We ran PW91 on NiCo3GeSi3 in R3 and found that its density of states within about 0.2 eV of the Fermi energy is 0.408 states/eV per atom.
We ran PBEsol on Co6TiGe6 in P6/mmm (biaxial ε∥ = -3.6%, (11-20) plane) and found that its lattice parameter a is 4.864 angstrom, its unit-cell parameter c is 7.367 angstrom, its mass per unit volume is 8.932 g/cm3, its average distance from each atom to its closest neighbor is 2.347 angstrom, its d_min(Ti–first shell) is 2.465 angstrom and its longest Ti bond length in the first coordination shell is 3.142 angstrom.
When Ga5P3As2 in Cm is calculated with PET-OMat-S (machine-learned potential) (remark: without LO-TO splitting), the highest Γ-point phonon frequency is 354 cm-1.
When Sc2InN3 in C2/m is calculated with PBEsol, the calculated minimum direct energy gap is 0.994 eV.
We ran revPBE on AlGa2ScN4 in Pm (remark: doubtful) and found that its direction-averaged hole mass mh (harmonic mean) is 0.604 m0.
When In3GaN4 in P3m1 (-0.8% uniaxial strain along [0001]) is calculated with GFN1-xTB (tight binding), the atomic volume is 16.1 Å³/atom.
When SnTiSi2O8 in Immm is calculated with MACE-MPA-0 (machine-learned potential), the polycrystalline shear modulus in the Voigt-Reuss-Hill approximation is 135.2 GPa and the polycrystalline Young's modulus (Hill) is 338.2 GPa.
When Re2SSe2Te in P3m1 is calculated with rVV10, the atomic volume is 21.5 Å³/atom.
When SbB5N6 in Amm2 is calculated with GFN1-xTB (tight binding), the density of states within about 0.4 eV of the Fermi energy is 0.289 states/eV per atom.
We ran SevenNet-l3i5+D3(BJ) (machine-learned potential) on ordered Ge0.5Si2.5N4 in I-4 and found that its atomic volume is 9.8 Å³/atom.
We ran AM05 on ordered Hf0.25Zr0.75C in Pm-3m (+2% axial strain in the [111] direction) and found that its density of states within about 0.2 eV of the Fermi energy is 0.134 states/eV per atom, its E_strain is 5.946 meV atom⁻¹ and its uniaxial stress (+ tensile, − compressive) is 7.931 GPa.
We ran r2SCAN on NbHfN2 in P-6m2 and found that its density of states within about 0.2 eV of the Fermi energy is 0.334 states/eV per atom and its mean Fermi speed is 4.706 10⁵ m/s.
When rock-salt RbF in Fm-3m is calculated with PBE0, the calculated E_gap is 8.45 eV. As measured, it has a band gap of 10.3 eV (rock salt, mostly low-temperature values).
We ran r2SCAN on Cs2PtH6 in Fm-3m and found that its ν (Hill average) is 0.323, its polycrystalline longitudinal sound velocity is 2.247 km s⁻¹, its transverse sound velocity vt of the polycrystalline aggregate is 1.149 km s⁻¹ and its elastic Debye temperature θD is 140.8 K.
We ran EAM (force field) on Mg2Cu3Au in R-3m (remark: doubtful: it relaxed to a cell whose proportions differ from the given one's by over 8%; without LO-TO splitting) and found that its highest Γ-point phonon frequency is 258 cm-1.
When ordered W0.5Mo0.5Se2 in P-6m2 (biaxial ε∥ = -1%, (0001) plane) is calculated with rev-vdW-DF2, the atomic volume is 20.2 Å³/atom.
We ran PET-OMat-S (machine-learned potential) on Heusler Ru2MnSi (biaxial ε∥ = -1.5%, (001) plane) and found that its atomic volume is 12.7 Å³/atom.
When ordered Si0.5Ge0.5 in Cm (biaxial ε∥ = -0.8%, (010) plane) is calculated with r2SCAN, the atomic volume is 21.1 Å³/atom.
We ran r2SCAN+rVV10 on RuP2 in Pnnm (cell parameters taken from RuAs2) and found that its polycrystalline shear modulus in the Voigt-Reuss-Hill approximation is 112.0 GPa, its polycrystalline Young's modulus (Hill) is 241.5 GPa, its ν (Hill average) is 0.078, its polycrystalline longitudinal sound velocity is 6.734 km s⁻¹ and its transverse sound velocity vt of the polycrystalline aggregate is 4.555 km s⁻¹.
When wurtzite AlN is calculated with LDA, the C33 is 369.9 GPa, the C44 is 115.2 GPa, the ν (Hill average) is 0.255, the Vickers hardness predicted by an empirical model is 18.69 GPa, the polycrystalline longitudinal sound velocity is 10.65 km s⁻¹ and the transverse sound velocity vt of the polycrystalline aggregate is 6.112 km s⁻¹. Experimentally, it has a C33 of 395 GPa (hexagonal, single crystal, 298 K), a C44 of 118 GPa, a Poisson's ratio of 0.24 (ceramic, substrate material), a Knoop hardness of 1230 kgf/mm², or 12.06 GPa (hexagonal, load 1 kgf), a longitudinal speed of sound of 10.45 km/s (ceramic, sintered, 4-6 um grains, 1-2% voids) and a transverse speed of sound of 6333 m/s (wurtzite).
We ran r2SCAN on RbAgO in I4/mmm (remark: doubtful) and found that its direction-averaged hole mass mh (harmonic mean) is 4.195 m0.
We ran LDA on ordered Si0.5Ge0.25Sn0.25 in R3m (+2.4% axial strain in the [1-100] direction) and found that its atomic volume is 24.3 Å³/atom.
When TiSO5 in Pnma (biaxial ε∥ = -1.6%, (100) plane) is calculated with PBE, the longest S bond length in the first coordination shell is 1.483 angstrom and the (100) out-of-plane strain is 1.109 %.
When Bi2Sn2Ni3 in C2/m (biaxial ε∥ = -1%, (010) plane) is calculated with PBEsol, the longest Bi bond length in the first coordination shell is 2.774 angstrom and the (010) out-of-plane strain is 1.035 %.